Computed values

Crystal & Method & Result \\
\hline
cyclo[C(O)CCH$_{2}$CHCCCH$_{2}$CH$_{2}$](ads) + O(ads) → cyclo[C(O)CCHCHCCCH$_{2}$CH$_{2}$](ads) + OH(ads) on Ir(100) & rev-vdW-DF2 & C-H distance in the transition state (breaking bond) 1.41 Å; H-O distance in the transition state (forming bond) 1.17 Å; magnitude of the transition state's imaginary frequency (rigid slab) 1185 cm-1; net Bader charge on the adsorbate in the transition state -1.43 e; zero-point correction to the forward barrier -0.15 eV \\
bond scission of adsorbed CHC(O)CHCC that gives CCCHC(C)O* and H* on rhodium (100) & rev-vdW-DF2 & C-H distance in the transition state (breaking bond) 1.45 Å; magnitude of the transition state's imaginary frequency (rigid slab) 536 cm-1; net Bader charge on the adsorbate in the transition state -0.90 e; zero-point correction to the forward barrier -0.17 eV \\